Simulation summary

According to DFT-PBEsol, Ta diffusing interstitially in α-Al₂O₃ (path: the lowest for long-range travel along one line, charge +2) (remark: a rival form or path lies close; not checked against measurements) has a pressure derivative of the migration barrier, dE_m/dP of 2.1 Å3. At the LAK on r²SCAN geometries level, an O atom (neighbours Ga at 1.89 Å (which has 4 O), Ga at 1.89 Å (3 O), In at 2.18 Å (5 O); 2.8 Å from the defect) at interstitial H (charge -1; as H on metal; nearest metals Ga at 1.6 Å, Ga at 2.2 Å, Ga at 2.6 Å, In at 2.8 Å and Ga at 3.1 Å) in amorphous In-Ga mixed oxide with a molar In-to-Ga ratio of 1:2 (remark: such values missed their lab check; a learned potential made the glass; usually not the lowest form at this charge) shows a ¹⁷O quadrupolar coupling constant C_Q of 3.27 MHz and an electric-field-gradient (EFG) asymmetry η of 0.42. At the HSE06 on r²SCAN geometries level, an O atom (bonded to 2 Ga and 1 Zn; 2.82 Å from the defect) at an O vacancy holding two H (charge +2; as one H on metal and a hydroxyl; the missing O was bonded to 2 Ga and 1 Zn; nearest metals Ga at 1.6 Å, Zn at 2.7 Å, Ga at 2.8 Å, Ga at 2.8 Å and Ga at 3.1 Å) in a-InGaZnO (In:Ga:Zn = 1:2:1) (remark: such values missed their lab check; a learned potential made the glass) shows a ¹⁷O quadrupolar coupling constant C_Q of 6.09 MHz. According to harmonic transition-state theory on RPBE//rev-vdW-DF2, the reaction cyclo[CH2CH2CH2CH2CHCH]* → cyclo[CH2CH2CH2CHCHCH]* + H* on Si/Ti-terminated Ti5Si3(0001) (remark: the program warned about an electronic state) has a log10 of the rate constant of the forward reaction in s⁻¹ at 200 °C of 7.8, a log10 of the rate constant of the forward reaction in s⁻¹ at 300 °C of 8.8, a log10 of the rate constant of the forward reaction in s⁻¹ at 400 °C of 9.5, a log10 of the reverse rate coefficient in s⁻¹ per surface site at 300 °C, for unit coverages of the reacting species of -0.8 and a log10 of the fraction of gas-phase collisions with the surface that lead to reaction at 300 °C of -6.7. According to hybrid DFT (HSE06), interstitial H near the interface of Al2O3 on In-terminated InAs(001) (7.1 Å into the InAs from interface 1, the upper cation-terminated (001) face of InAs against Al2O3, bonded to 1 As at charge +1, bonded to 1 In at charge -1) (remark: one site in one model; one charge is only metastable; this method missed its lab check; includes rebonding) has a vertical charge transition level above the InAs VBM (charge 0 → +1) of 0.58 eV, a Franck-Condon relaxation energy in charge state +1 after the vertical transition from 0 of 0.76 eV and a 1D configuration coordinate offset ΔQ, charge states +1/0 of 9.2 amu^½ Å. According to ωB97X-D3(BJ), the transition state of the gas-phase ligand exchange MoCp2Cl2 + AlH3 → MoHCpCl2 + AlH2Cp (singlet path, step 1 of 2) has a r_Mo–C (bond cleaved in the reaction) of 2.22 angstrom, a Mayer bond order of the Mo–C bond broken in the reaction of 1.99, a r_Al–H (bond cleaved in the reaction) of 1.57 angstrom, a Mayer bond order of the Al–H bond broken in the reaction of 0.81, a Mo–H separation for the bond created by the reaction of 2.62 angstrom and a Mayer bond order of the Mo–H bond formed in the reaction of 0.14. According to HSE06 ΔSCF on r²SCAN+rVV10 geometries, a C atom (bonded to 3 H and N; one of 4 alike) of intact adsorbed Mo(NtBu)2(NMe2)2 on hydroxyl-covered monoclinic HfO₂(1̄11) with OH densities of 2.3 nm⁻² (terminal) and 2.3 nm⁻² (bridging) (coverage 0.57 per nm²) (remark: its lab check passed, but had no case like this) has a BE(C 1s) relative to E_vac of the surface prior to adsorption (single-line experimental calibration) of 289.90 eV. At the DFT (r2SCAN) level, a free-standing (0001) slab, 1.48 nm thick, of VSi₂ (P6₂22, #180) (7 atomic layers, 300 K, current along [11-20]) (remark: not checked against measurements; magnetic here, unlike the bulk, perhaps spuriously) shows a ballistic conductance per unit width of 5.14 G₀/nm, a specific ballistic conductance G_b/A of 0.270 ×10¹⁵ S/m², a per-area ballistic conductance ratio (G/A)/(G/A)_bulk of 0.661, a conductivity ratio σ/σ_bulk assuming equal, constant relaxation times of 0.756 and a ratio of majority-spin to total ballistic conductance of 46 %. According to B3LYP-D4/C-PCM, the second intermediate in the aqueous cleavage of the Si-O bond of SiF₃-OSi(OH)₃ (a cluster model of SiO₂) by F⁻ (4 further explicit waters, etchant at 1 mol/L, associative path; at this point: adduct) has a Si–O_LG distance (LG: leaving group) of 1.706 angstrom. According to PBEsol ΔSCF on HSE06 geometries, a Ge atom (bonded to 3 O at 1.75 to 1.77 Å and 1 Ge at 2.51 Å; 1.4 Å from the defect's centre; 2.9 Å into the amorphous GeO2 from the interface) at an O vacancy (charge 0; 1.5 Å into the amorphous GeO2 from the interface) in a stack of GeO₂ film on the Ge(001) substrate (remark: atoms' shifts narrowly missed their lab check; one small model of the interface) has a Ge 2p core-level shift relative to the same atom in the defect-free structure of -0.63 eV, a Ge 2p core-level shift in the initial-state approximation, with respect to the same atom in the absence of the defect of 0.02 eV and a core-hole screening contribution to the Ge 2p shift with respect to the same atom in the absence of the defect of -0.65 eV. At the HISS level, N vacancy near the amorphous Al₂O₃/amorphous Si₃N₄ interface (1.2 Å into the amorphous Si3N4 from interface 2, at a site bonded to 3 Si, Fermi level at the VBM of amorphous Si3N4, against N2 molecules) (remark: one site in one model; the defect moves or rebonds away from this site; not checked against measurements) shows a formation energy of the defect with charge q = +1 of 2.34 eV and a formation energy of the defect with charge q = 0 of 5.34 eV. At the r²SCAN+rVV10 on rescaled PBEsol geometries level, the step along [-111] on the (211) surface of W (Im-3m) (unreconstructed, one layer high, from the vicinal (734) surface with terraces 15.6 Å wide) (remark: rough, as it depends on the slab's thickness; such dipoles came out smaller than the few measured ones) shows a step-induced dipole moment μ per edge repeat (μ > 0 lowers the work function) of -0.023 D. At the r²SCAN+rVV10//rev-vdW-DF2 level, H elimination from adsorbed cyclo[C(CHCH₂)CCHCHCH] to adsorbed cyclo[C(CHCH₂)CCCHCH] plus adsorbed H on the Al-terminated NiAl(100) surface (remark: not checked against measurements) shows a reaction energy at infinite separation of the adsorbed species of -0.07 eV. At the DD-r²SCAN level, a complex of a N vacancy and Al-site Hf in w-AlN (net spin 1 μB at charge +3 and 0 μB at charge +2) (remark: the pair isn't bound at some charges; such barriers missed their lab check, and real ones can be far lower) shows a classical hole-capture energy barrier from the crossing of the configuration-coordinate curves, initial charge +2 of 0.00 eV and a Marcus barrier for hole capture in charge state +2 of 0.00 eV. According to r²SCAN+rVV10, Pca2₁ Hf₀.₅Zr₀.₅O₂ with Zn on 3.12% and W on 3.12% of the cation sites (stress-free, one quasi-random Hf15Zr15ZnWO64 cell) has a tr(ε^S)/3 (static, relative) of 23.9, an ε_11^S (static, a = long axis) of 20.8, a static dielectric tensor component ε_22 at constant strain of 25.7 and a clamped static relative permittivity along the polar axis c of 25.2. At the r²SCAN on HSE06 geometries level, Ti at an interstitial site in zinc-blende GaAs (F4̄3m, #216) (charge +1, spin 3/2, about Td symmetry) shows a total spin population on the As atoms of 0.62 electrons, a total spin population on the Ga atoms of 0.38 electrons and a total spin population on the Ti atoms of 2.00 electrons. At the RPBE//rev-vdW-DF2 level, the reaction Sc(Me-amd)Cp2* + H* → ScCp2* + HMe-amd* on Al/Sc-terminated Al3Sc(111) precovered with 6.9 H per nm² (2.03 nm² cell, HMe-amd: N,N'-dimethylacetamidine, Me-amd: N,N'-dimethylacetamidinate) (remark: the layer rearranges into a higher form than its reference, and a lower one may exist; the search may have missed a lower arrangement of the layer; only an estimate, as no saddle converged; the clean surface's cell may differ in width; the clean surface's value is doubtful) shows a transition-state destabilisation relative to the clean surface, both energies referenced to the gas (positive = less stable) of 0.39 eV. According to LDA + Kubo-Greenwood on PBEsol geometries, randomly distributed Hf_Ti substitutional defects in TiSi₂ (Fddd, #70) (24.8 per 100 lattice sites, or 74% of the Ti sites, atoms at rest, averaged over directions) (remark: over 15% unsure, as the sampled cells differ; the extrapolation to zero broadening is over 20% unsure; unreliable and perhaps mostly an artifact, as the method gives even the perfect crystal a sizable resistivity) has a residual resistivity ρ_0 of 3.5 μΩ-cm and a ρ_res/c (c = defect concentration) of 0.14 μΩ cm per % of sites. At the r²SCAN+rVV10 level, the band of the antisymmetric C-H stretch of CH3 bonded to Si (the lower in wavenumber of 2 such; 5 modes per cell) at the reacting site after the step SiMe3(NMe2) → SiMe3* + NMe2* on bare h-La₂O₃(0001) (1.2 nm² cell) (remark: such values missed their lab check in r2SCAN+rVV10; the product may have lower forms) shows a harmonic frequency ω of the band's lowest-frequency mode of 3052 cm⁻¹, a highest harmonic frequency in the band of 3082 cm⁻¹, a harmonic wavenumber for polarization perpendicular to the surface of 3079 cm⁻¹ and a harmonic frequency for in-plane polarization of 3063 cm⁻¹. According to DFT (r2SCAN), an O atom (bonded to 1 In, 1 Ga and 2 Zn; 2.85 Å from the defect) at an O vacancy (charge 0; the missing O was bonded to 3 In and 1 Zn; nearest metals In at 1.9 Å, In at 2.2 Å, Zn at 2.5 Å, In at 2.6 Å and Ga at 3.2 Å) in a-InGaZnO (In:Ga:Zn = 4:1:1) (remark: such values missed their lab check; a learned potential made the glass) has a ¹⁷O quadrupolar coupling constant C_Q of 4.01 MHz and an electric-field-gradient (EFG) asymmetry η of 0.50. According to r²SCAN+rVV10, the band of the Si-N stretch of NH bonded to Hf and Si (one mode per cell) at the reacting site after the step N-H* + Hf(NEtMe)4 → N-Hf(NEtMe)3* + HNEtMe on α-cristobalite SiO2(101) with 4.9 NH2 per nm² (1.6 nm² cell) (remark: not checked against measurements; one of several forms of this termination; the product may have lower forms) has an out-of-plane IR intensity per cell of 160 km/mol. According to PBEsol on HSE06 geometries, a complex of a Si vacancy and Si-site P in zircon-type HfSiO₄ (charge 0, spin 1/2, about C1 symmetry, nucleus: P with 4 O at 1.54 to 1.55 Å, part of the defect, 4.4 Å from the atom with the most spin) has a spin density integrated over the atom's Voronoi cell of 0.000 electrons. According to DFT (r2SCAN), Rh-site W in AlRh (Pm3̄m, #221) has a W Bader charge of -2.68 e, an atomic magnetic moment of tungsten of 0 μB, a relaxation volume of 3.9 Å3, a minimum W-Al distance of 2.58 angstrom and a minimum W-Rh distance of 3.03 angstrom. At the PBEsol ΔSCF on HSE06 geometries level, a Si atom (bonded to 1 Cl at 2.14 Å and 3 Si at 2.31 to 2.41 Å; bonded to the added Cl; 1.0 Å into the Si from the interface) at a Si dangling bond (backed by three Si) with added Cl (charge 0; at the interface) in a stack of HfO2 on Si(001) (remark: atoms' shifts narrowly missed their lab check; one small model of the interface; the frozen core made Si's shifts 12% too large in test molecules) shows a Si 2p CLS vs. the average BE inside defect-free Si of 0.62 eV, a silicon 2p chemical shift excluding final-state screening, referred to the average photoemission line inside the Si without the defect of 0.48 eV and a screening contribution to the Si 2p binding-energy shift with respect to the average inside the silicon without the defect of 0.14 eV.